DFT results

(11-20) surface of 4H-SiC with H adsorbed on the remaining sites, reaction SiH2Cl* + H* → SiH2* + HCl(g) (elimination from an adsorbed fragment; the group's Cl leaves with the other site's H) at two bonded surface atoms (Si-SiH2Cl and C-H), 1.07 nm² supercell
functional: RPBE//r2SCAN+rVV10
remark: not checked against measurements; the reference surface relaxed to a lower form
energy of the separated products relative to the initial state: 2.59 eV
reaction energy to the adsorbed products, before desorption: 2.63 eV
desorption energy E$_{des}$ of the gaseous product: -0.04 eV

hydrogenated a-SiC containing 42 atom % H (Si$_{40}$C$_{44}$H$_{60}$ supercell), reaction Si-H + H2S → Si-SH + H2 of one molecule with one Si-H bond, one typical 1.49 Å Si–H bond, bonded neighbours: 2 H and 2 C for the target Si, 1 Si for the outgoing H
functional: PBE0-D3(BJ) on r2SCAN+rVV10 geometries
remark: barely checked against measurements; the glass is a bond-switching model; probably about 0.2 eV too low, to judge by coupled cluster on molecules
relative TS energy ΔE$_{TS}$ (w.r.t. the gas-phase reactant and guest-free glass): 2.20 eV
transition-state energy above the molecule's lowest state beside the bond: 2.03 eV

zircon-type ZrSiO$_4$, hydrogen-aluminum pair (H$_{\mathrm{i}}$–Al$_{\mathrm{Si}}$), ground-state configuration in each charge state
functional: HSE06
remark: the supercell may bias an open shell's anisotropy; not checked against measurements
ΔE$_{form}$ at ε$_{vol}$ = -1.5% (hydrostatic), q = +1, E$_F$ at VBM: 129 meV
ΔE$_{form}$ at ε$_{vol}$ = +1.5% (hydrostatic), q = +1, E$_F$ at VBM: -127 meV
formation enthalpy change of the defect in charge state +1 with -2% equibiaxial strain in the (001) plane, Fermi energy at the valence-band edge: 150 meV
formation enthalpy change of the defect in charge state +1 with +2% equibiaxial strain in the (001) plane, Fermi energy at the valence-band edge: -105 meV
E$_{form}$(ε = -1%) − E$_{form}$(ε = 0), uniaxial σ ∥ [100], q = +1, E$_F$ = E$_V$, lowest-energy orientation: 31 meV
E$_{form}$(ε = +1%) − E$_{form}$(ε = 0), uniaxial σ ∥ [100], q = +1, E$_F$ = E$_V$, lowest-energy orientation: -32 meV

clean NiAl(110) slab, C atom (bonded to H and 2 C; one of 5 alike) of intact adsorbed phenol, coverage 1.08 × 10¹⁴ cm⁻²
functional: RPBE ΔSCF on r2SCAN+rVV10 geometries
remark: its lab check passed, but had no case like this
C 1s core-level binding energy relative to E$_F$ (calibrated against one experimental peak): 284.57 eV